Calculated properties

Task: estimate the hybrid DFT (HSE06) result for Pt on Al's site in wurtzite AlN [P63mc] (charge +1, spin 1, about C3v symmetry, nucleus: Al with 4 N at 1.87 to 1.91 Å, 2.99 Å from the atom with the most spin, mean of 3 alike).
Answer: net spin within the atom's Voronoi cell 0.001 electrons, s contribution to the site's PAW-sphere spin magnetisation -0.001 electrons, PAW-sphere p spin population of the atom -0.002 electrons and N_d↑ − N_d↓ in the atom's PAW sphere 0.001 electrons

Task: estimate the rev-vdW-DF2 result for CH2CH2OH on F-precovered Ru(0001) (11.8 F/nm²) (1.02 nm² surface supercell).
Answer: shortest C–Ru bond length between adsorbate and surface 2.15 Å, shortest O–Ru bond length between adsorbate and surface 2.08 Å, d(C–H) in the adsorbate 1.10 Å, length of the C–C bond in the adsorbed state 1.51 Å, d(C–O) in the adsorbate 1.46 Å and d(O–H) in the adsorbate 1.00 Å

Task: estimate the DFT (r2SCAN) result for indium impurity atoms dissolved in ZrC (zirconium carbide) [No. 225] (element-rich limits at μ_i = μ_i(pure element) or where a vacancy formation energy reaches zero, other compounds neglected) (remark: this method missed its lab check).
Answer: equilibrium E_a for C-vacancy-assisted diffusion from the ground-state site, Zr-rich 3.31 eV and equilibrium activation energy Q for diffusion via C vacancies in the C-rich limit, measured from its lowest-energy site 6.35 eV

Task: estimate the optB88-vdW//rev-vdW-DF2 result for the surface reaction BBr2_ads → BBr_ads + Br_ads on single-crystal W(110) (remark: not checked against measurements).
Answer: reaction energy relative to isolated adsorbed species, without coadsorbate interactions -1.17 eV

Task: estimate the hybrid DFT (HSE06) result for the N–Si complex (N_O–Si_Al) in theta-alumina (charge +1, spin 1/2, on the Al site with 4 O at a mean 1.77 Å and the O site with 3 Al at a mean 1.79 Å, about C1 symmetry, nucleus: O with 3 Al at 1.77 to 1.88 Å, 2.58 Å from the atom with the most spin).
Answer: ¹⁷O A-tensor eigenvalue of smallest magnitude -10.7 MHz, principal component of A(¹⁷O) with the second-largest magnitude -10.8 MHz, largest-magnitude principal value of the ¹⁷O hyperfine tensor -45.3 MHz and core-polarization contribution to the ¹⁷O isotropic hyperfine coupling constant 9.23 MHz

Task: estimate the r2SCAN on r2SCAN+rVV10 geometries result for intact adsorbed WCl5 on bare Mo(110) surface (θ = 0.89 nm⁻²) (remark: at best metastable, as a reacted form is lower).
Answer: work function of the adsorbate-covered surface 5.40 eV

Task: estimate the rev-vdW-DF2//r2SCAN+rVV10 result for the etch step CHF3(g) → CHF2 (on 1 O and 1 Ti) + F (on 1 Ti) (CHF3 breaking its C-F bond) on adsorbate-free, TiO2-terminated (001) slab of tetragonal SrTiO3 (surface unit cell of 1.21 nm²) (remark: not checked against measurements).
Answer: binding energy of the reactant on the surface before reaction (negative if bound) -0.46 eV and energy of reaction, separated reactants to product -2.10 eV

Task: estimate the DD-PBE0 on HSE06 geometries result for the Cd–Mg complex (Cd_Ga–Mg_Ga) in GaP (gallium phosphide) (charge -1, spin 1/2, about Cs symmetry, nucleus: Mg with 4 P at 2.45 to 2.49 Å, part of the defect, 2.49 Å from the atom with the most spin).
Answer: ²⁵Mg quadrupolar coupling constant C_Q 5.13 MHz and net spin within the atom's Voronoi cell 0.026 electrons

Task: estimate the RPBE on r2SCAN geometries result for Mg on Al's site in PtAl2 [Fm-3m] (remark: not checked against measurements).
Answer: heat of solution of magnesium (references: bulk Mg and bulk Al) 0.47 eV

Task: estimate the HSE06 on r2SCAN geometries result for a Ga atom (bonded to 4 O at 1.80 to 1.85 Å) in a-Ga-Zn-O (cation ratio Ga:Zn = 5:1) (pristine structure from quench run 7) (remark: such values missed their lab check; a learned potential made the glass).
Answer: quadrupole interaction constant C_Q of the ⁷¹Ga nucleus 13.7 MHz

Task: estimate the r2SCAN on r2SCAN+rVV10 geometries result for an N atom (in C2H6N; bonded to 2 C, and to Ge of the surface) of the adsorbed product of the step ZrCp(NMe2)3 → Zr(C5H5)(NMe2)2* + NMe2* on pristine p(2×2)-reconstructed Ge(100) with buckled dimers (θ = 0.78 nm⁻²) (remark: the product may have lower forms).
Answer: Q_Bader of N (ground state) -1.25 e, N Bader charge (core-hole state, incl. hole charge) -1.19 e and Bader electron gain ΔN of the adsorbate in response to core ionization (overestimates the transferred charge) 0.30

Q: What does PBEsol ΔSCF on r2SCAN+rVV10 geometries give for a surface Hf atom (bonded to 4 O and 2 F, and to F of the adsorbate; 1.1 Å below the adsorbate-free surface's top heavy atom) beside reacted hexafluoroacetylacetone (enol) (split into C5HF6O2 (on Hf) and H (on O)) on fluorinated (001)-oriented m-HfO2 slab with 7.6 bridge-bonded F atoms per nm² (θ = 0.95 nm⁻²) (remark: its lab check passed, but had no case like this; one of several forms of this termination; the surface is metastable, as it has a lower form; other products may be lower; less sure for a transition metal in a compound)?
A: The Hf 4f7/2 binding energy shift relative to the substrate peak is 0.17 eV.

Q: What does ωB97X-D3(BJ) give for the gas-phase ligand exchange Ru(CH3)F4 + Al(CH3)3 → Ru(CH3)2F3 + Al(CH3)2F?
A: The entropy change of the reaction at 298 K and 1 bar is 9.1 J/(mol K) and the ΣZPE(products) − ΣZPE(reactants) is 2.4 kJ/mol.

Q: What does r2SCAN + Landauer transport give for the Al-terminated θ-CuAl2(110) / 3 atomic planes of N-terminated rock-salt TiN(111) / Al-terminated θ-CuAl2(110) junction (listed from the bottom up, matched at 7:19:7 surface cells, strained by up to 1.8%, each crystal's close-packed rows turned from the last one's by 10° then 10°) (remark: this method missed its lab check on sharp joins of pure metals; an idealized interface; a layer is distorted or partly rebuilt; may not be converged; a lower structure may exist)?
A: The specific resistance is 14.1 fΩ m², the mean electron reflectance is 92.7 % and the Landauer conductance per unit cross-sectional area is 0.06591 ×10¹⁵ S/m².

Q: What does harmonic transition-state theory on optB88-vdW//rev-vdW-DF2 give for the transfer of one chlorine atom from SiHCl3* to the surface, leaving SiHCl2*, on CoSi(100) (Co/Si-terminated, 3.4 preadsorbed CH2CHCH2/nm²) (1.17 nm² surface supercell) (remark: the same calculation in rev-vdW-DF2 missed its lab check on clean surfaces' barriers; the layer rearranges into a higher form than its reference, and a lower one may exist; the barrier may be too high, as the path starts above the reactants' lowest state; the barrier may be too low, as DFT didn't follow the whole path)?
A: The 200 °C forward rate constant, log10(k/s⁻¹) is 4.2, the 300 °C forward rate constant, log10(k/s⁻¹) is 5.7, the 400 °C forward rate constant, log10(k/s⁻¹) is 6.7 and the log₁₀(k_−1/s⁻¹), reverse step, per site with θ = 1 for each reacting adsorbate, T = 300 °C is 2.8.

Q: What does RPBE on rescaled r2SCAN geometries give for the S interstitial (S_i) in Mo2C (dimolybdenum carbide) [No. 60] (S at its most stable position, relative to S2 gas) (remark: not checked against measurements; the lowest interstitial has a host atom off its site, which may take a high barrier to reach; in the undisturbed crystal it would dissolve less, bind to vacancies more strongly and perhaps move faster)?
A: The energy of solution ΔE_sol (ZPE not included) is 2.64 eV and the energy of solution corrected for zero-point vibrations using r2SCAN frequencies is 2.69 eV.

Q: What does DFT (r2SCAN) give for iron on the aluminum sublattice at the Sb-core 30° Shockley partial dislocation in AlSb (aluminum antimonide) [No. 216] (Burgers vector 1/6⟨112⟩, line along ⟨110⟩, glide plane (111), core structure: glide set, with its core atoms paired along the line, one defect per 17.5 Å of line) (remark: not checked against measurements)?
A: The (0/-1) transition level above the bulk valence band maximum for the defect in bulk material is 0.50 eV and the (-1/-2) transition level above the bulk valence band maximum for the defect in bulk material is 1.43 eV.

Q: What does CCSD(T)//ωB97X-D3(BJ) give for gaseous Fe(CO)3(PH3) (name: tricarbonyl(phosphine)iron) (remark: not checked against measurements; spin-contaminated)?
A: The vertical detachment energy of the anion is 2.34 eV.

Task: estimate the DFT (r2SCAN) result for Ta substituting for Ti at the coincidence interface of C54 TiSi2(001) with Si-terminated 3C-SiC(111) (one solute atom per 0.59 nm², matched at 3:7 surface cells, rotated by 10.7°, SiC strained by 1.6% and 1%, with a the shortest axis and c the longest) (remark: not checked against measurements; an idealized interface, with no sites tried inside the SiC).
Answer: substitutional-solute segregation energy to the TiSi2 fracture surface from bulk TiSi2 (negative for favorable segregation) 0.17 eV

Task: estimate the rev-vdW-DF2 result for CO2* dissociating to CO* + O* on Al/Cu-terminated θ-CuAl2(101) (remark: not checked against measurements).
Answer: reaction energy relative to isolated adsorbed species, without coadsorbate interactions -0.85 eV

Task: estimate the ωB97M-V/SMD//B3LYP-D4 result for the etch reaction of SiH2F-SiH3 with NH4⁺/F⁻ (silicon cluster model, Si-Si bond breaking, aqueous) (1 M pre-complexed etchant, +3 explicit H2O, associative route) (remark: this method missed its lab check; no saddle was found, so a constrained structure stands in for it).
Answer: electronic energy of the first saddle point (Si–F bond formation) measured from the separated reactants -21.6 kJ/mol

Task: estimate the LC-ωPBE-D3(BJ)/SMD//B3LYP-D4 result for the oxidation of the Zn–S bond in the ZnS cluster model Zn(OH)(H2O)2-SH by Br2 in aqueous solution (3 more waters included explicitly, 1 mol dm⁻³ etchant, oxidation proceeds stepwise) (remark: this method missed its lab check; includes the metal's uptake of water; the metal may hold too few waters).
Answer: Gibbs free energy of the reactant complex relative to the separated reactants at 25 °C 7.7 kJ/mol, Gibbs free energy of the first transition state (S-Br bond formation) relative to the separated reactants at 25 °C 12.1 kJ/mol, first-intermediate Gibbs energy relative to separated reactants, bond unbroken and no new group apart from water on the metal at 25 °C -17.8 kJ/mol, free energy of the second intermediate with respect to the isolated reactants (bond unbroken, oxidant already split, no added non-aqua ligand on the metal), 25 °C -142.3 kJ/mol, Gibbs energy of the third intermediate relative to the separated reactants (with the bond whole and a new group other than water on the metal after the oxidant has split, 25 °C) -164.3 kJ/mol and G(TS4) − G(separated reactants) for Zn-S cleavage at 25 °C -111.1 kJ/mol

Task: estimate the HSE06 on r2SCAN geometries result for an O atom (bonded to 2 In and 1 Ga at 1.87 to 2.51 Å) in amorphous oxide with a metal composition of In:Ga:Zn = 10:1:1 (pristine structure from quench run 6) (remark: such values missed their lab check; a learned potential made the glass).
Answer: ¹⁷O NMR quadrupolar coupling parameter C_Q 4.44 MHz

Task: estimate the HSE06 on r2SCAN geometries result for an O atom (bonded to 3 In and 1 Zn; 3.40 Å from the defect) at interstitial H (charge -1; as H on metal; nearest metals Zn at 2.0 Å, In at 2.0 Å, Zn at 2.0 Å, Zn at 2.3 Å and Zn at 3.1 Å) in a-In-Zn-O (cation ratio In:Zn = 2:1) (remark: such values missed their lab check; a learned potential made the glass; it may ionize in a larger cell; usually not the lowest form at this charge).
Answer: ¹⁷O NMR quadrupolar coupling parameter C_Q 3.89 MHz